DFT results

crystal & symmetry & theory & result \\
\hline
Gd2Mo2C3 & C2/m & DFT (r2SCAN) & largest sphere-integrated spin magnetic moment 6.96 μ_B \\
Mn$_2$CrVTe$_6$ & No. 146 & r²SCAN+rVV10 & bulk modulus B$_0$ 58 GPa \\
ScNiGe$_3$ & No. 65 & DFT (r2SCAN) & scandium 3d density of states at the Fermi energy per eV per scandium atom 0.57; nickel 3d density of states at the Fermi energy per eV per nickel atom 0.24; germanium 4s density of states at the Fermi energy per eV per germanium atom 0.020; germanium 4p density of states at the Fermi energy per eV per germanium atom 0.13 \\
Cs$_2$KTbF$_6$ & No. 87 & r²SCAN shifted to the HSE06 gap & refractive index n (λ → ∞) 1.47; high-frequency dielectric constant 2.17; refractive index at 589 nm 1.48; birefringence Δn at long wavelengths 0.001; birefringence Δn at 589 nm 0.001; Abbe number 88 \\